| Crystal | Symmetry | System | Method | Remark | out-of-plane strain normal to (001) [%] |
|---|---|---|---|---|---|
| SrAg2Si2 | No. 139 | +1% biaxial strain in the (001) plane | DFT-r2SCAN | - | -0.840 |
| Cr8Co | No. 139 | +3% biaxial strain in the (001) plane | DFT-r2SCAN | doubtful | -1.588 |
| Zr5TaGe4 | No. 83 | -1% biaxial strain in the (001) plane | DFT-r2SCAN | - | 0.820 |
| Ti3AuIn2 | P4/mmm | +3% biaxial strain in the (001) plane | DFT-r2SCAN | - | -3.299 |
| Hg2Zn5S7 | I-4m2 | -2% biaxial strain in the (001) plane | DFT-HSE06 | - | 2.425 |
| chalcopyrite ZnSnAs2 | - | -0.75% biaxial strain in the (001) plane | DFT-HSE06 | - | 0.739 |
| FeCo2Ge | No. 123 | +0.8% biaxial strain in the (001) plane | DFT-PBEsol | - | -1.140 |
| Al3Mo2Cu | No. 123 | -1% biaxial strain in the (001) plane | DFT-r2SCAN | - | 0.725 |
| Cs2Sr2PAs | No. 99 | -2.25% biaxial strain in the (001) plane | DFT-HSE06 | - | 1.833 |
| NbMo2CrN2 | No. 99 | +1% biaxial strain in the (001) plane | DFT-PBEsol | - | -0.625 |
| Ni5GaSe2 | I4/mmm | -1% biaxial strain in the (001) plane | r²SCAN+rVV10 | - | 1.019 |
| chalcopyrite-type ZnSnP2 | - | +2% biaxial strain in the (001) plane | DFT-HSE06 | - | -1.911 |
| VFe8 | I4/mmm | -0.75% biaxial strain in the (001) plane | DFT-PBEsol | doubtful | 0.800 |
| BaAl4 | I4/mmm | -0.75% biaxial strain in the (001) plane | DFT-r2SCAN | - | 0.433 |
| Tl2SeCl4Br2 | No. 139 | +1.5% biaxial strain in the (001) plane | DFT-HSE06 | - | -1.254 |
| La2InO2 | No. 139 | +0.8% biaxial strain in the (001) plane | DFT-r2SCAN | - | -1.607 |
| TiPt2Al | P4/mmm | -3% biaxial strain in the (001) plane | DFT-r2SCAN | - | 3.680 |
| Ni3P-type Ta3Ge | - | +3% biaxial strain in the (001) plane | DFT-r2SCAN | - | -1.922 |
| chalcopyrite CdSnP2 | No. 122 | -3% biaxial strain in the (001) plane | DFT-HSE06 | - | 3.300 |
| chalcopyrite CdGeP2 | - | +3% biaxial strain in the (001) plane | DFT-HSE06 | - | -3.531 |
| BaCu2SnGe | No. 107 | +1.2% biaxial strain in the (001) plane | DFT-r2SCAN | - | -1.183 |
| MgCd2Zn2O5 | No. 119 | +1.6% biaxial strain in the (001) plane | DFT-r2SCAN | - | -2.594 |
| Rh8Au | No. 139 | -3% biaxial strain in the (001) plane | DFT-r2SCAN | - | 3.014 |
| Mg2Mo4NiRh5 | I4/mmm | -1% biaxial strain in the (001) plane | DFT-r2SCAN | - | 1.024 |
| Zr3Te2 | No. 139 | -3% biaxial strain in the (001) plane | r²SCAN+D3(BJ) | - | 2.135 |
| Zr4N5 | I4/m | +1.6% biaxial strain in the (001) plane | DFT-r2SCAN | - | -1.312 |
| MoPt5Cu4 | No. 123 | -2% biaxial strain in the (001) plane | DFT-r2SCAN | - | 2.930 |
| TiPtGe | No. 129 | +1.5% biaxial strain in the (001) plane | DFT-r2SCAN | - | -1.466 |
| La2Pt2Pd4B | No. 139 | +2% biaxial strain in the (001) plane | DFT-r2SCAN | - | -2.480 |
| Pd9NiAg2 | No. 123 | -1% biaxial strain in the (001) plane | DFT-PBEsol | - | 1.427 |
| W3Si2 | No. 127 | +2% biaxial strain in the (001) plane | DFT-r2SCAN | - | -2.362 |
| anatase TiO2 | I41/amd | +2% biaxial strain in the (001) plane | DFT-PBEsol | - | -2.783 |